DFT results

Q: What does PET-OMAD-S (machine-learned potential) give for triclinic Nb3VAu2 (P-1, no. 2)?
A: The shear sound speed (polycrystalline) is 1.926 km s⁻¹ and the Debye temperature from elastic wave velocities is 254.4 K.

Q: What does PBEsol give for Ni7Pd2 (P-62m)?
A: The shear sound speed (polycrystalline) is 1.971 km s⁻¹ and the Debye temperature from elastic wave velocities is 293.8 K.

Q: What does PBEsol give for tetragonal Cs2SnCl4I2 (I4/mmm, no. 139)?
A: The shear sound speed (polycrystalline) is 1.135 km s⁻¹ and the Debye temperature from elastic wave velocities is 115.4 K.

Task: estimate the PBEsol result for RuGe (Pnma).
Answer: shear sound speed (polycrystalline) 2.892 km s⁻¹ and Debye temperature from elastic wave velocities 395.7 K

Q: What does r2SCAN give for orthorhombic TiTa2Mo (Immm, no. 71)?
A: The shear sound speed (polycrystalline) is 2.440 km s⁻¹ and the Debye temperature from elastic wave velocities is 315.7 K.

Q: What does r2SCAN give for BaPbHgO2I2 (Cm)?
A: The shear sound speed (polycrystalline) is 1.410 km s⁻¹ and the Debye temperature from elastic wave velocities is 154.0 K.

Q: What does r2SCAN give for V2Pd3Au3 (Fmmm)?
A: The shear sound speed (polycrystalline) is 1.808 km s⁻¹ and the Debye temperature from elastic wave velocities is 241.2 K.

Q: What does PET-OMat-S (machine-learned potential) give for orthorhombic Ag2CuSnTe4 (Aem2, no. 39)?
A: The shear sound speed (polycrystalline) is 1.319 km s⁻¹ and the Debye temperature from elastic wave velocities is 140.3 K.

Task: estimate the PBEsol result for tetragonal Mn2Fe3Pt2Ni3 (P4/mmm, no. 123) (remark: doubtful).
Answer: shear sound speed (polycrystalline) 2.816 km s⁻¹ and Debye temperature from elastic wave velocities 406.4 K

Q: What does HSE06 give for infinite-layer nickelate GdNiO2?
A: The shear sound speed (polycrystalline) is 2.877 km s⁻¹ and the Debye temperature from elastic wave velocities is 418.6 K.

Q: What does SevenNet-0 (machine-learned potential) give for orthorhombic LiAgIn2Se4 (Ama2, no. 40)?
A: The shear sound speed (polycrystalline) is 1.404 km s⁻¹ and the Debye temperature from elastic wave velocities is 154.7 K.

Task: estimate the PBEsol result for monoclinic CuAg (P2_1/m, no. 11).
Answer: shear sound speed (polycrystalline) 1.661 km s⁻¹ and Debye temperature from elastic wave velocities 232.0 K

Q: What does PET-OMAD-S (machine-learned potential) give for monoclinic Cu2B2S3Se (C2, no. 5) (C2 ordered phase, 42% dissimilar pairs)?
A: The shear sound speed (polycrystalline) is 3.592 km s⁻¹ and the Debye temperature from elastic wave velocities is 489.7 K.

Task: estimate the PET-MAD-S 1.6 (machine-learned potential) result for orthorhombic ordered ScTe0.75Se0.25 (Cmmm, no. 65) (Imma ordered phase, 42% dissimilar pairs).
Answer: shear sound speed (polycrystalline) 2.462 km s⁻¹ and Debye temperature from elastic wave velocities 283.1 K

Task: estimate the HSE12 result for CaMg2S3 (C2/m).
Answer: shear sound speed (polycrystalline) 4.243 km s⁻¹ and Debye temperature from elastic wave velocities 521.6 K

Q: What does PBEsol give for monoclinic Lu2ScAlO6 (C2/m, no. 12)?
A: The shear sound speed (polycrystalline) is 3.037 km s⁻¹ and the Debye temperature from elastic wave velocities is 455.8 K.

Q: What does PET-OMat-S (machine-learned potential) give for monoclinic Pd4In3Sn3 (Pm, no. 6)?
A: The shear sound speed (polycrystalline) is 1.584 km s⁻¹ and the Debye temperature from elastic wave velocities is 192.2 K.

Q: What does SevenNet-l3i5 (machine-learned potential) give for orthorhombic Yb3Ag2HgGe3 (Imm2, no. 44)?
A: The shear sound speed (polycrystalline) is 1.595 km s⁻¹ and the Debye temperature from elastic wave velocities is 189.6 K.

Task: estimate the PBEsol result for LaCo2Zn2 (I4/mmm) (on the lattice of LaPt2Zn2).
Answer: shear sound speed (polycrystalline) 1.728 km s⁻¹ and Debye temperature from elastic wave velocities 214.3 K

Q: What does PBEsol give for Hf3V3GeSi2 (P-62m)?
A: The shear sound speed (polycrystalline) is 2.970 km s⁻¹ and the Debye temperature from elastic wave velocities is 392.9 K.

Q: What does r2SCAN give for tetragonal TiCoNi2Ge2 (P4mm, no. 99) (lattice parameters set to TiPdNi2Ge2 values)?
A: The shear sound speed (polycrystalline) is 2.685 km s⁻¹ and the Debye temperature from elastic wave velocities is 372.5 K.

Q: What does PBEsol give for orthorhombic GaVO4 (Cmmm, no. 65)?
A: The shear sound speed (polycrystalline) is 4.202 km s⁻¹ and the Debye temperature from elastic wave velocities is 652.5 K.

Task: estimate the r2SCAN result for monoclinic Al5BNP3As2 (Pm, no. 6).
Answer: shear sound speed (polycrystalline) 4.287 km s⁻¹ and Debye temperature from elastic wave velocities 543.9 K

Q: What does PET-OMat-S (machine-learned potential) give for monoclinic TiV3Mn4 (C2/m, no. 12)?
A: The shear sound speed (polycrystalline) is 3.658 km s⁻¹ and the Debye temperature from elastic wave velocities is 528.7 K.